DFT results

Within r2SCAN+rVV10, CaAuSb [F-43m] (anion: Sb) is found to have a ΔE_hydrolysis (to SbH3) of -0.49 eV per H₂O.